Crystal & Symmetry & System & Functional & Mean lateral strain ε_lat [%] \\
\hline
Hf5CuSn3 & P63/mcm & +1.2% uniaxial strain along [0001] & GGA-PBEsol & -0.230 \\
Ni₃La & R3̄m, rhombohedral & -1% uniaxial strain along [1-100] & GGA-PBEsol & 0.369 \\
Zr₃CN₂ & P3̄m1, trigonal & +0.75% uniaxial strain along [1-100] & GGA-PBEsol & -0.180 \\
NiCoSi₄ & R3̄m, rhombohedral & +0.75% uniaxial strain along [11-20] & GGA-PBE & -0.210 \\
corundum-type titanium(III) oxide & - & -1% uniaxial strain along [11-20] & GGA-PBE & 0.338 \\
Bi₂Mg₂Ca & P3̄m1, trigonal & -1.5% uniaxial strain along [11-20] & GGA-PBEsol & 0.414 \\
tetragonal rutile vanadium dioxide & - & -2% uniaxial strain along [001] & GGA-PBEsol & 0.562 \\
Si₂C₃ & I4̄m2, tetragonal & -1.2% uniaxial strain along [001] & r²SCAN & 0.290 \\
AlCu & P-6m2 & +2% uniaxial strain along [1-100] & GGA-PBE & -0.682 \\
SnCuF₆ & R3̄, rhombohedral & -2% uniaxial strain along [0001] & GGA-PBEsol & 1.280 \\
NbHf₂O₆ & P3̄m1, trigonal & +0.75% uniaxial strain along [1-100] & GGA-PBEsol & -0.290 \\
cadmoselite (cadmium selenide) & - & +2% uniaxial strain along [0001] & GGA-PBEsol & -0.630 \\
Zn₈CdMgO₁₀ & P3m1, trigonal & +2% uniaxial strain along [1-100] & GGA-PBEsol & -0.736 \\
Hg4SeTe3 & R3m & -0.5% uniaxial strain along [0001] & GGA-PBE & 0.142 \\
MoTiSe₄ & P6̄m2, hexagonal & +2% uniaxial strain along [0001] & PBE+D3(BJ) & -0.128 \\
NiAl3 & R-3m & -0.75% uniaxial strain along [0001] & GGA-PBE & 0.283 \\
NbVO4 & I41md & -1.5% uniaxial strain along [001] & GGA-PBEsol & 0.446 \\
trigonal tellurium & P3₁21, trigonal & -0.75% uniaxial strain along [11-20] & PBE+D3(BJ) & 0.208 \\
Al3AsSb2 & P-4m2 & +1.5% uniaxial strain along [001] & GGA-PBE & -0.467 \\
ZnMn₃F₈ & P4̄2m, tetragonal & +2.4% uniaxial strain along [001] & GGA-PBEsol & -0.728 \\
B₅AlN₆ & R3, rhombohedral & +2% uniaxial strain along [0001] & GGA-PBE & -0.246 \\
SrPbTiSnO6 & R3m & +1.5% uniaxial strain along [0001] & GGA-PBE & -0.347 \\
SnGaMn₆ & P6̄m2, hexagonal & +1.6% uniaxial strain along [0001] & GGA-PBEsol & -0.304 \\
Ta₃LaPb₃O₁₂ & R3m, rhombohedral & +1% uniaxial strain along [0001] & GGA-PBEsol & -0.253 \\
SnZrBa₂O₆ & P4/mmm, tetragonal & +3% uniaxial strain along [001] & GGA-PBEsol & -0.630 \\
copper(I) sulfide (Cu₂S) & P4₃2₁2, tetragonal & -1% uniaxial strain along [110] & r²SCAN & 0.413 \\
Ge₃Si & P6̄m2, hexagonal & -1% uniaxial strain along [0001] & GGA-PBEsol & 0.165 \\
alpha-boron suboxide & - & +1.6% uniaxial strain along [1-100] & GGA-PBEsol & -0.244 \\
TiHfN₂ & P3m1, trigonal & -0.5% uniaxial strain along [1-100] & GGA-PBEsol & 0.125 \\
MgZn3S4 & P3m1 & -1.2% uniaxial strain along [0001] & GGA-PBEsol & 0.332 \\
MgTa2O6 & P42/mnm & +0.8% uniaxial strain along [001] & GGA-PBEsol & -0.234 \\
AlSc₃N₄ & P4/mmm, tetragonal & +2.4% uniaxial strain along [110] & GGA-PBEsol & -0.488 \\